First-principles data

Crystal & Symmetry & System & Theory & Volume [Å³ per atom] \\
\hline
orthorhombic PtCoGeSi & Pmn2₁ & - & SevenNet-0 (machine-learned potential) & 14.2 \\
cubic Ga₄As₃P & P-43m & - & GFN1-xTB (tight binding) & 23.6 \\
trigonal Al₄Te₂SeS & P3m1 & - & PBE+D3(BJ) & 26.6 \\
hexagonal Ga₂MgSiO₆ & P-6m2 & at 4.5 GPa & PBE & 10.1 \\